Task: estimate the harmonic transition-state theory on r2SCAN+rVV10//rev-vdW-DF2 result for *SiCl₂CH₃ → *SiClCH₃ + *Cl over Mo(110) (remark: the same calculation in rev-vdW-DF2 missed its lab check on barriers; further bonds break past the saddle).
Answer: log10 of the forward rate constant in s⁻¹ (200 °C) 12.6, log10 of the forward rate constant in s⁻¹ (300 °C) 12.7, log10 of the forward rate constant in s⁻¹ (400 °C) 12.7 and log10 of the backward rate constant in s⁻¹ (300 °C, per site at unit coverages) 7.7

Task: estimate the collision-limit rate theory on PBE0-D3(BJ)//ωB97X-D3(BJ) result for the gas-phase ligand exchange TiBr4 + AlI3 → TiBr3I + AlBrI2 (remark: not checked against measurements; no saddle was found, and the real rate may be far lower).
Answer: log10 of an upper bound on the rate constant in cm³ molecule⁻¹ s⁻¹ (100 °C, high-pressure limit) -9.9, log10 of an upper bound on the rate constant in cm³ molecule⁻¹ s⁻¹ (200 °C, high-pressure limit) -9.8, log10 of an upper bound on the rate constant in cm³ molecule⁻¹ s⁻¹ (300 °C, high-pressure limit) -9.8 and log10 of an upper bound on the rate constant in cm³ molecule⁻¹ s⁻¹ (400 °C, high-pressure limit) -9.7

Task: estimate the HSE06 result for the complex formed by a hydrogen interstitial defect and phosphorus substituting for silicon (Hᵢ–P_Si) in alpha-quartz silicon dioxide in P3₂21 (charge -1, spin 1/2, about C1 symmetry, nucleus: O with 1 Si at 1.59 Å and 1 P at 1.77 Å, 1.77 Å from the atom with the most spin) (remark: this charge is never the stable one).
Answer: isotropic ¹⁷O hyperfine coupling a -90.9 MHz, axial ¹⁷O hyperfine coupling b (A∥ = a + 2b) -14.6 MHz, quadrupole coupling eQVzz/h of ¹⁷O -6.79 MHz, field-gradient asymmetry η 0.40, net spin on the atom (in its Voronoi cell) 0.100 electrons and net s spin on the atom (in its PAW sphere) 0.010 electrons

Q: What does r2SCAN+rVV10 give for the reaction Si-CH3 + HBr → Si-Br + CH4 of one molecule with one Si-CH3 bond in amorphous SiCN:H dielectric whose H atomic fraction is 39% (represented by Si₃₆N₂₂C₂₈H₅₄) (molecule-free starting structure, one bond selected as typical: 1.86 Å long, 2 N and 2 C on the Si to be attacked, 3 H and 1 Si on the outgoing C, whose other bonds lie at 110°, 110° and 113° to it) (remark: the glass is a bond-switching model)?
A: The Bader charge of the attacked Si is 2.97 e and the Bader charge of the leaving C is -0.70 e.

Task: estimate the DD-RSH-CAM result for potassium substituting for aluminum (KAl) in alpha-aluminium oxide.
Answer: distance from the K atom to its nearest neighbour, O (charge +3) 2.16 Å, displacement of the K atom from the lattice site (charge +3) 0.54 Å, distance from the K atom to its nearest neighbour, O (charge +2) 2.16 Å, displacement of the K atom from the lattice site (charge +2) 0.51 Å, distance from the K atom to its nearest neighbour, O (charge +1) 2.17 Å and displacement of the K atom from the lattice site (charge +1) 0.51 Å

Task: estimate the PBE0-D3(BJ)//ωB97X-D3(BJ) result for the gas-phase dissociative ionization e⁻ + ZnMe(NSi2H6) → ZnMe⁺ + NSi2H6 + 2 e⁻ (remark: not checked against measurements).
Answer: thermochemical threshold energy at 0 K 11.24 eV

Task: estimate the PBE0-D3(BJ)//ωB97X-D3(BJ) result for the F⁺ + Ga + 2e⁻ channel in the electron ionization of gas-phase GaF (remark: not checked against measurements).
Answer: thermochemical threshold energy at 0 K 23.26 eV

Q: What does PBEsol in Quantum ESPRESSO on r2SCAN+rVV10 geometries give for a wurtzite-type AlN(0001) capacitor with C-terminated TiC(111) electrodes at zero bias (8 cation layers thick, rock-salt TiC strained to match the film, abrupt interfaces, single domain) (remark: the same calculation in HSE06 missed its lab check)?
A: The electron barrier (interface that the polarization points away from) is 1.02 eV, the electron barrier (interface that the polarization points toward) is 3.45 eV, the hole barrier (interface that the polarization points away from) is 3.25 eV and the hole barrier (interface that the polarization points toward) is 0.82 eV.